We ran DFT-r2SCAN on an O atom (bonded to 3 In and 1 Ga; 2.60 Å from the defect) at an O vacancy holding one H (charge +1; as H on metal; the missing O was bonded to 3 In and 1 Ga; nearest metals In at 2.1 Å, Ga at 2.1 Å, In at 2.4 Å, In at 2.6 Å and In at 3.3 Å) in amorphous InGaO_x (In/Ga = 2/1) (remark: such values missed their lab check; a learned potential made the glass) and found that its ¹⁷O quadrupole coupling C_Q (eQV_zz/h) is -2.89 MHz and its EFG asymmetry parameter η is 0.55. When Zn(0001) is calculated with r²SCAN+rVV10, the εd (surface-layer Zn, EF = 0) is -7.55 eV. When the reaction HfCl4 → HfCl3* + Cl* at a full inhibitor layer of trimethoxy(propyl)silane (bound by Si(nPr)(OMe)3 → SiC5H13O2* + CH2O* + ½ H2; 2.0 per nm²) on bare W(110) slab (A = 1.48 nm² per cell) is calculated with optB88-vdW//r²SCAN+rVV10 (remark: not checked against measurements; the inhibitors move aside, over an unknown barrier), the energy change of reaction from isolated reactants to adsorbed products is -1.31 eV. We ran DFT-r2SCAN on an O atom (bonded to 3 In and 1 Ga; 2.83 Å from the defect) at an O vacancy holding one H (charge -1; as H on metal; the missing O was bonded to 2 In, 1 Ga and 1 Zn; nearest metals Zn at 1.9 Å, In at 2.0 Å, In at 2.5 Å, Ga at 2.6 Å and Zn at 3.2 Å) in amorphous In-Ga-Zn-O (In:Ga:Zn = 2:1:2) (remark: such values missed their lab check; a learned potential made the glass; metals trap two of the electrons, and in HSE06 such forms are almost never as stable as charge +1) and found that its ¹⁷O quadrupole coupling C_Q (eQV_zz/h) is -1.39 MHz and its EFG asymmetry parameter η is 0.23.